the monoclinic Mg11PtSr(1 1 0) surface (space group C2/m, No. 12) was studied in r2SCAN, where its ΔE_ads of undissociated N2 at the r²SCAN level equals -0.77 eV. Within RPBE, the orthorhombic Ge4Hf3Ni4(1 2 1) surface (space group Immm, No. 71) is found to have a RPBE adsorption energy of N of -0.58 eV.